{"formula": "AlP (F-43m) with Ge on 1.56% of the Al sites (3.8×10²⁰ cm⁻³)", "case": "periodic array of neutral dopants, at the undoped r2SCAN lattice, no spin-orbit coupling", "xc": "LAK on r2SCAN geometries", "remark": "the same calculation in HSE06 missed its lab check; dopant states pin the Fermi level, so the carrier count is an estimate", "Fermi energy measured from the top of the valence band [eV]": 2.499, "optical effective mass of the conduction electrons [m₀]": 0.406, "ħω_p [eV]": 0.682}
{"formula": "Sn-doped InGaZnO4 (R3m, 4% of Zn sites, 4.9×10²⁰ cm⁻³)", "case": "crystal with Ga and Zn in separate layers, periodic array of neutral dopants, at the undoped r2SCAN lattice, no spin-orbit coupling", "xc": "LAK on r2SCAN geometries", "remark": "the same calculation in HSE06 missed its lab check", "Fermi energy measured from the top of the valence band [eV]": 2.950, "optical band gap widening [eV]": 0.983}
{"formula": "GaAs (space group F-43m) doped with 3.4×10²⁰ cm⁻³ Zr occupying 1.56% of the Ga sublattice", "case": "periodic array of neutral dopants, at the undoped r2SCAN lattice, no spin-orbit coupling", "xc": "r²SCAN", "remark": "the same calculation in HSE06 missed its lab check; dopant states pin the Fermi level, so the carrier count is an estimate", "Fermi energy measured from the top of the valence band [eV]": 1.170, "optical band gap widening [eV]": 0.256}
{"formula": "As-doped diamond (Fd-3m) with [As] = 2.8×10²¹ cm⁻³ (1.56 at.% on C sites)", "case": "periodic array of neutral dopants, at the undoped r2SCAN lattice, no spin-orbit coupling", "xc": "HSE06 on r2SCAN geometries", "remark": "this method missed its lab check; the Fermi level is uncertain", "Fermi energy measured from the top of the valence band [eV]": 5.429}
{"formula": "Zn2SnO4 (P4122) with 6.25% of the Zn sites occupied by Si (1.5×10²¹ cm⁻³)", "case": "periodic array of neutral dopants, site beside 4 O, at the undoped r2SCAN lattice, site symmetry 2, no spin-orbit coupling", "xc": "TASK on r2SCAN geometries", "remark": "the same calculation in HSE06 missed its lab check; another form is close in energy, and other methods may prefer it", "Fermi energy measured from the top of the valence band [eV]": 4.450, "optical band gap widening [eV]": 1.557, "optical effective mass of the conduction electrons [m₀]": 0.645, "ħω_p [eV]": 2.57}
{"formula": "F-doped cubic SrTiO3 (Pm-3m) with 1.23% of the O sites substituted (6.2×10²⁰ cm⁻³)", "case": "periodic array of neutral dopants, at the undoped r2SCAN lattice, no spin-orbit coupling", "xc": "LAK on r2SCAN geometries", "remark": "the same calculation in HSE06 missed its lab check; forms that distort the whole host were lower", "Fermi energy measured from the top of the valence band [eV]": 2.673, "optical effective mass of the conduction electrons [m₀]": 0.771, "ħω_p [eV]": 1.05}
{"formula": "BAs (F-43m) with 3.12% of the As atoms replaced by S (1.1×10²¹ cm⁻³)", "case": "periodic array of neutral dopants, at the undoped r2SCAN lattice, no spin-orbit coupling", "xc": "TASK on r2SCAN geometries", "remark": "the same calculation in HSE06 missed its lab check", "Fermi energy measured from the top of the valence band [eV]": 1.838, "optical effective mass of the conduction electrons [m₀]": 0.372, "ħω_p [eV]": 2.06}
{"formula": "bulk ZnO (P63mc) in which bismuth occupies 6.25% of the zinc positions (impurity density 2.6×10²¹ cm⁻³)", "case": "periodic array of neutral dopants, at the undoped r2SCAN lattice, no spin-orbit coupling", "xc": "LAK on r2SCAN geometries", "remark": "the same calculation in HSE06 missed its lab check; the Fermi level is uncertain", "Fermi energy measured from the top of the valence band [eV]": 3.041, "optical band gap widening [eV]": 1.804}
{"formula": "Ta-substituted beta-Ga2O3 (C2/m, Ga-site fraction 2.5%, dopant concentration 9.5×10²⁰ cm⁻³)", "case": "periodic array of neutral dopants, site beside 6 O, at the undoped r2SCAN lattice, site symmetry m, no spin-orbit coupling", "xc": "TASK on r2SCAN geometries", "remark": "the same calculation in HSE06 missed its lab check", "Fermi energy measured from the top of the valence band [eV]": 5.058, "optical band gap widening [eV]": 1.010, "optical effective mass of the conduction electrons [m₀]": 0.464, "ħω_p [eV]": 1.68}
{"formula": "BAs (F-43m) with Ge on 1.56% of the B sites (5.7×10²⁰ cm⁻³)", "case": "periodic array of neutral dopants, at the undoped r2SCAN lattice, no spin-orbit coupling", "xc": "r²SCAN", "remark": "the same calculation in HSE06 missed its lab check", "Fermi energy measured from the top of the valence band [eV]": 1.490, "optical effective mass of the conduction electrons [m₀]": 0.334, "ħω_p [eV]": 1.53}
{"formula": "Ta_Ti-doped TiO2 anatase (I41/amd) at 3.12% Ti-site occupancy (9.1×10^20 cm^-3)", "case": "periodic array of neutral dopants, at the undoped r2SCAN lattice, no spin-orbit coupling", "xc": "LAK on r2SCAN geometries", "remark": "the same calculation in HSE06 missed its lab check", "Fermi energy measured from the top of the valence band [eV]": 3.122, "optical effective mass of the conduction electrons [m₀]": 0.906, "ħω_p [eV]": 1.18}
{"formula": "GaAlAs2 (P-4m2) with Si on 12.5% of the Al sites (1.4×10²¹ cm⁻³)", "case": "ordered alloy, periodic array of neutral dopants, at the undoped r2SCAN lattice, no spin-orbit coupling", "xc": "HSE06 on r2SCAN geometries", "remark": "this method missed its lab check; the sampled k-points may miss some valleys", "Fermi energy measured from the top of the valence band [eV]": 2.256, "optical band gap widening [eV]": 0.402, "optical effective mass of the conduction electrons [m₀]": 0.362, "ħω_p [eV]": 2.28}
{"formula": "cubic ZnS (F-43m) with Al on 3.12% of the Zn sites (8.0×10²⁰ cm⁻³)", "case": "periodic array of neutral dopants, at the undoped r2SCAN lattice, no spin-orbit coupling", "xc": "TASK on r2SCAN geometries", "remark": "the same calculation in HSE06 missed its lab check; the Fermi level is uncertain; the sampled k-points may miss some valleys", "Fermi energy measured from the top of the valence band [eV]": 4.665, "optical band gap widening [eV]": 0.969}
{"formula": "InN:Se (P6₃mc) with [Se] = 4.5×10²⁰ cm⁻³ (1.39% of N sites)", "case": "periodic array of neutral dopants, at the undoped r2SCAN lattice, no spin-orbit coupling", "xc": "TASK on r2SCAN geometries", "remark": "the same calculation in HSE06 missed its lab check", "Fermi energy measured from the top of the valence band [eV]": 1.758, "optical band gap widening [eV]": 1.279, "optical effective mass of the conduction electrons [m₀]": 0.308, "ħω_p [eV]": 1.41}
{"formula": "InGaZnO4 (R3m) with Ce on 11.1% of the Zn sites (1.4×10²¹ cm⁻³)", "case": "crystal with Ga and Zn in separate layers, periodic array of neutral dopants, at the undoped r2SCAN lattice, no spin-orbit coupling", "xc": "HSE06 on r2SCAN geometries", "remark": "this method missed its lab check; the Fermi level is uncertain", "Fermi energy measured from the top of the valence band [eV]": 4.391, "optical band gap widening [eV]": 1.408}
{"formula": "ZnTe (F-43m) with Br on 3.12% of the Te sites (5.6×10²⁰ cm⁻³)", "case": "periodic array of neutral dopants, at the undoped r2SCAN+rVV10 lattice, no spin-orbit coupling", "xc": "LAK on r2SCAN geometries", "remark": "the same calculation in HSE06 missed its lab check; the Fermi level is uncertain; the sampled k-points may miss some valleys", "Fermi energy measured from the top of the valence band [eV]": 2.628, "optical band gap widening [eV]": 0.538}
{"formula": "cubic SrTiO3 (Pm-3m) with Nb at 6.25% of the Ti positions and a dopant density of 1.0 × 10²¹ /cm³", "case": "periodic array of neutral dopants, at the undoped r2SCAN lattice, no spin-orbit coupling", "xc": "HSE06 on r2SCAN geometries", "remark": "this method missed its lab check; forms that distort the whole host were lower", "Fermi energy measured from the top of the valence band [eV]": 3.543, "optical effective mass of the conduction electrons [m₀]": 0.662, "ħω_p [eV]": 1.48}
{"formula": "In2O3 (cubic, Ia-3) with a substitutional Ge content of 4.8×10²⁰/cm³ (1.56% of In lattice sites)", "case": "periodic array of neutral dopants, site beside 6 O, at the undoped r2SCAN lattice, site symmetry -3, no spin-orbit coupling", "xc": "TASK on r2SCAN geometries", "remark": "the same calculation in HSE06 missed its lab check; another form is close in energy, and other methods may prefer it", "Fermi energy measured from the top of the valence band [eV]": 3.351, "optical band gap widening [eV]": 0.695, "optical effective mass of the conduction electrons [m₀]": 0.345, "ħω_p [eV]": 1.38}
{"formula": "rutile GeO2 (P42/mnm) with F on 2.08% of the O sites (1.5×10²¹ cm⁻³)", "case": "periodic array of neutral dopants, at the undoped r2SCAN lattice, no spin-orbit coupling", "xc": "r²SCAN", "remark": "the same calculation in HSE06 missed its lab check", "Fermi energy measured from the top of the valence band [eV]": 3.653, "optical band gap widening [eV]": 1.436, "optical effective mass of the conduction electrons [m₀]": 0.499, "ħω_p [eV]": 2.03}
{"formula": "ZnSe (F-43m) with I on 3.12% of the Se sites (6.9×10²⁰ cm⁻³)", "case": "periodic array of neutral dopants, at the undoped r2SCAN lattice, no spin-orbit coupling", "xc": "r²SCAN", "remark": "the same calculation in HSE06 missed its lab check; the sampled k-points may miss some valleys", "Fermi energy measured from the top of the valence band [eV]": 3.024, "optical band gap widening [eV]": 1.296, "optical effective mass of the conduction electrons [m₀]": 0.393, "ħω_p [eV]": 1.55}
{"formula": "BP (space group F-43m) doped with 6.7×10²⁰ cm⁻³ S occupying 1.56% of the P sublattice", "case": "periodic array of neutral dopants, at the undoped r2SCAN lattice, no spin-orbit coupling", "xc": "TASK on r2SCAN geometries", "remark": "the same calculation in HSE06 missed its lab check", "Fermi energy measured from the top of the valence band [eV]": 1.654, "optical effective mass of the conduction electrons [m₀]": 0.360, "ħω_p [eV]": 1.60}